{"formula": "0.25 ML O(fcc)/Ir(111)-(2×2)", "case": "C atom (bonded to 3 H and N; one of 3 alike) of intact adsorbed NMe3, adsorbate coverage of 0.98 per nm²", "xc": "RPBE ΔSCF on r2SCAN+rVV10 geometries", "remark": "its lab check passed, but had no case like this", "core-level C 1s binding energy (from the Fermi level, calibrated to one measured line) [eV]": 285.13}
{"formula": "hydroxylated α-cristobalite SiO2(101) (single silanols, 4.9 OH/nm²)", "case": "C atom (in C9H27N3Sn; bonded to H, 2 C and Sn) of reacted Sn(iPr)(NMe2)3 (turned into C9H27N3Sn (with H2 from the slab, on O)), adsorbate coverage of 0.61 per nm²", "xc": "HSE06 ΔSCF on r2SCAN+rVV10 geometries", "remark": "its lab check passed, but had no case like this; other products may be lower", "core-level C 1s binding energy (from the vacuum level of the adsorbate-free surface, calibrated to one measured line) [eV]": 290.53}
{"formula": "hydroxyl-covered monoclinic HfO2(-111) with OH densities of 2.3 nm⁻² (terminal) and 2.3 nm⁻² (bridging)", "case": "C atom (bonded to H, 2 C and Mg, and to Hf of the surface) of intact adsorbed MgCp2, adsorbate coverage of 0.76 per nm²", "xc": "HSE06 ΔSCF on r2SCAN+rVV10 geometries", "remark": "its lab check passed, but had no case like this; partly dissociated, with a bond stretched by over 18%", "core-level C 1s binding energy (from the vacuum level of the adsorbate-free surface, calibrated to one measured line) [eV]": 288.51}
{"formula": "clean RuAl(110) surface", "case": "C atom (in C4H4S; bonded to H and C, and to Al and 2 Ru of the surface) of reacted thiophene (rearranged), adsorbate coverage of 1.00 per nm²", "xc": "RPBE ΔSCF on r2SCAN+rVV10 geometries", "remark": "its lab check passed, but had no case like this; other products may be lower", "core-level C 1s binding energy (from the Fermi level, calibrated to one measured line) [eV]": 283.69}
{"formula": "amorphous InGaZnO4 with a surface OH density of 6.9 nm⁻²", "case": "C atom (in C4H10Al; bonded to 2 H, C and Al; C-C 1.53 Å, C-Al 1.97 Å) of reacted AlEt3 (split into C4H10Al (on O) and C2H5 (on Ga)), adsorbate coverage of 0.86 per nm²", "xc": "r2SCAN ΔSCF on r2SCAN+rVV10 geometries", "remark": "its lab check passed, but had no case like this; one small patch, and a learned potential made the glass; the surface is metastable, as it has a lower form; other products may be lower", "core-level C 1s binding energy (from the vacuum level of the adsorbate-free surface, calibrated to one measured line) [eV]": 288.33}
{"formula": "bare TiN(100)", "case": "C atom (in C3H7Cl2Si; bonded to 2 H, C and Si) of reacted Si(nPr)Cl3 (split into C3H7Cl2Si (on Ti) and Cl (on Ti)), coverage 0.86 per nm²", "xc": "RPBE ΔSCF on r2SCAN+rVV10 geometries", "remark": "its lab check passed, but had no case like this; other products may be lower; the hole is probably overscreened in this small cell; a charge-transfer final state, so the main line may lie higher", "core-level C 1s binding energy (from the Fermi level, calibrated to one measured line) [eV]": 284.54}
{"formula": "Ru(0001) (clean surface)", "case": "C atom (bonded to 2 O and C, and to Ru of the surface) of intact adsorbed CF3COOH, adsorbate coverage of 0.99 per nm²", "xc": "r2SCAN ΔSCF on r2SCAN+rVV10 geometries", "remark": "its lab check passed, but had no case like this", "core-level C 1s binding energy (from the Fermi level, calibrated to one measured line) [eV]": 286.23}
{"formula": "Mo(110) (clean surface)", "case": "C atom (bonded to 3 H and C; one of 3 alike) of intact adsorbed NEt3, adsorbate coverage of 0.89 per nm²", "xc": "RPBE ΔSCF on r2SCAN+rVV10 geometries", "remark": "its lab check passed, but had no case like this; the hole is probably overscreened in this small cell; a charge-transfer final state, so the main line may lie higher", "core-level C 1s binding energy (from the Fermi level, calibrated to one measured line) [eV]": 285.73}
{"formula": "bare Co(0001)", "case": "C atom (in C4H10Al; bonded to 3 H and C; one of 2 alike) of reacted AlEt3 (split into C4H10Al (on Co) and C2H5 (on Co)), coverage 1.19 per nm²", "xc": "r2SCAN ΔSCF on r2SCAN+rVV10 geometries", "remark": "its lab check passed, but had no case like this; other products may be lower", "core-level C 1s binding energy (from the Fermi level, calibrated to one measured line) [eV]": 284.29}
{"formula": "bare Pnma-NiSi(010) (shortest cell edge along b)", "case": "C atom (bonded to 3 H and Zn) of intact adsorbed ZnMe2, adsorbate coverage of 0.89 per nm²", "xc": "PBEsol ΔSCF on r2SCAN+rVV10 geometries", "remark": "its lab check passed, but had no case like this; the thin slab distorts; the surface is metastable, as it has a lower form; at best metastable, as a reacted form is lower", "core-level C 1s binding energy (from the Fermi level, calibrated to one measured line) [eV]": 282.88}
{"formula": "hydroxylated monoclinic ZrO2(-111), with 4.5 bridging OH per nm²", "case": "C atom (in C11H24HfN3; bonded to 3 H and N; one of 6 alike) of reacted HfCp(NMe2)3 (turned into C11H24HfN3 (with H from the slab, on O)), coverage 0.75 per nm²", "xc": "PBEsol ΔSCF on r2SCAN+rVV10 geometries", "remark": "its lab check passed, but had no case like this; other products may be lower", "core-level C 1s binding energy (from the vacuum level of the adsorbate-free surface, calibrated to one measured line) [eV]": 290.00}
{"formula": "clean (001)-oriented C54 TiSi2 surface", "case": "C atom (bonded to 3 H and Al, and to Ti of the surface; one of 2 alike) of intact adsorbed AlMe2(OiPr), adsorbate coverage of 0.64 per nm²", "xc": "r2SCAN ΔSCF on r2SCAN+rVV10 geometries", "remark": "its lab check passed, but had no case like this; the thin slab distorts; the surface is metastable, as it has a lower form; a bond of the surface opens", "core-level C 1s binding energy (from the Fermi level, calibrated to one measured line) [eV]": 284.07}
{"formula": "Cu(111) (clean surface)", "case": "C atom (bonded to 2 H and 2 C) of intact adsorbed CpH, adsorbate coverage of 1.14 per nm²", "xc": "r2SCAN ΔSCF on r2SCAN+rVV10 geometries", "remark": "its lab check passed, but had no case like this", "core-level C 1s binding energy (from the Fermi level, calibrated to one measured line) [eV]": 284.98}
{"formula": "NH2/NH-terminated β-Si3N4(0001) with 6.0 NH2 nm⁻² and 6.0 NH nm⁻²", "case": "C atom (in C6H16HfN2; bonded to 3 H and C; one of 2 alike) of the adsorbed product of the step N-H* + N-Hf(NEtMe)3* → (N)2Hf(NEtMe)2* + HNEtMe (earlier: Hf(NEtMe)4 binds at N-H and loses NEtMe as HNEtMe), adsorbate coverage of 0.67 per nm²", "xc": "PBEsol ΔSCF on r2SCAN+rVV10 geometries", "remark": "its lab check passed, but had no case like this; the product may have lower forms", "core-level C 1s binding energy (from the vacuum level of the adsorbate-free surface, calibrated to one measured line) [eV]": 288.92}
{"formula": "bare hexagonal La2O3(0001)", "case": "C atom (in C2H6N; bonded to 3 H and N) of the adsorbed product of the step SiMe3(NMe2) → SiMe3* + NMe2*, coverage 0.83 per nm²", "xc": "PBEsol ΔSCF on r2SCAN+rVV10 geometries", "remark": "its lab check passed, but had no case like this; the product may have lower forms; a little less sure, as it converged slowly", "core-level C 1s binding energy (from the vacuum level of the adsorbate-free surface, calibrated to one measured line) [eV]": 289.69}
{"formula": "bare MgO(100)", "case": "C atom (bonded to 3 H and C; one of 2 alike) of intact adsorbed acetylacetone (enol), coverage 0.71 per nm²", "xc": "HSE06 ΔSCF on r2SCAN+rVV10 geometries", "remark": "at best metastable, as a reacted form is lower", "core-level C 1s binding energy (from the vacuum level of the adsorbate-free surface, calibrated to one measured line) [eV]": 290.54}